Simulation summary

DFT-HSE06 run on BaSm2PtO5 (P4/mbm), (001) surface, ending in half a plane of O over BaPt, from the bulk band edges (remark: 4f levels left out) finished: EA = 1.48 eV
DFT-r2SCAN run on beta-iron tetraphosphide (131) surface, P-terminated, with P and Fe beneath, from the bulk band edges finished: EA = 4.37 eV
DFT-HSE06 run on C8H6Br2CdN4 (110) surface (Cmcm), H-terminated, with CN (out of CNBr2) and 2 N beneath, from the bulk band edges finished: EA = 4.23 eV
DFT-r2SCAN run on HfZr3O8 (P-1), (102) surface, ending in 4 O over 2 O, from the bulk band edges finished: EA = 1.99 eV